DFT results

We ran r2SCAN meta-GGA on a trigonal CaAs2O6(10-10) slab (P-31m, trigonal) (half a plane of CaO2 termination above As, from the bulk band edges) and found that its electron affinity χ is 2.79 eV.
We ran r2SCAN+rVV10 on a triclinic Ba2AlS4(100) slab (P-1, triclinic) (S termination above AlS, from the bulk band edges) and found that its electron affinity χ is 2.78 eV.